Simulation summary

Q: What does DFT-PBEsol give for Fe2ZrSi2 [I4/mmm]?
A: The formation energy is -0.73 eV per atom.

Task: estimate the DFT (r2SCAN) result for NaLaCo4O8 (sodium lanthanum cobalt oxide) [F-43m, #216].
Answer: formation energy -1.75 eV per atom

Task: estimate the TPSS result for CdZn3PbO6 (cadmium zinc lead oxide) [R3m, #160] (remark: doubtful: it includes the strain energy of another functional's geometry).
Answer: formation energy -1.13 eV per atom

Q: What does SCAN give for Pd3SeS3Te2 [P3m1, #156] (remark: doubtful: it includes the strain energy of another functional's geometry)?
A: The formation energy is -0.29 eV per atom.

Q: What does DFT-PBEsol give for Zr2MnIr2NiAl2 [P-4m2, #115]?
A: The formation energy is -0.70 eV per atom.

Q: What does DFT (LDA) give for VPt2S2Se4 [P-3m1] (spins ferromagnetic) (remark: doubtful: it includes the strain energy of another functional's geometry)?
A: The formation energy is -0.51 eV per atom.

Task: estimate the DFT (LDA) result for the Zr-Ni-Au-Sn compound Zr4Ni5Au3Sn4 [P-43m, #215] (remark: doubtful: it includes the strain energy of another functional's geometry).
Answer: formation energy -0.38 eV per atom

Q: What does RPA@r2SCAN give for CrRu2MoN4 (chromium ruthenium molybdenum nitride) [P-3m1, #164]?
A: The formation energy is 0.30 eV per atom.